Computed values

At the r2SCAN meta-GGA level, rhombohedral Ag$_{2}$CuAl$_{2}$ (11$\bar{2}$0) in No. 160 (4.3 Å film) shows a mean nearest-neighbour distance of 2.574 Å, a z$_{max}$ − z$_{min}$ of the slab's atomic positions of 2.882 Å and a minimum atomic pair distance r$_{min}$ of 2.362 Å.